DFT results

1. MgZn4O5 (space group P63mc): r2SCAN volume 11.9 Å³/atom
2. HfZr₂Nb₂N₅ (space group I4mm), at 20 gigapascals: PBEsol density of states within about 0.2 eV of the Fermi energy 0.316 states/eV per atom
3. Li₄C₂PN₃ (space group Amm2): PBEsol lattice constant a 5.690 Å, b-axis lattice constant 5.631 Å, unit-cell parameter c 8.967 Å, crystal density 1.442 g/cm³, average nearest-neighbour interatomic distance 1.607 Å, shortest C–neighbor distance in the first coordination shell 1.218 Å
4. ordered Sc₀.₇₅Ga₀.₂₅N (space group R-3m), +0.75% axial strain in the [11-20] direction: PBEsol strain-induced change in total energy 0.586 meV per atom, uniaxial tensile stress (negative in compression) 2.459 GPa
5. titanium disulfide (space group P-3m1): vdW-DF-cx (remark: without LO-TO splitting) maximum zone-center phonon frequency (no LO-TO splitting) 374 cm⁻¹
6. rutile TiO2 (space group P42/mnm), -1% uniaxial strain along [001]: MACE-MPA-0 (machine-learned potential) softest optical mode frequency at q = 0 (negative if unstable) -77.00 cm⁻¹
7. ordered W₀.₂₅Mo₀.₇₅Te₂ (space group Pmm2), +1.6% equibiaxial strain in (010): HSE06@PBE theoretical E_gap 1.05 eV
8. Al₃P₂As (space group P3m1): PBE electron effective mass m* 0.32 m0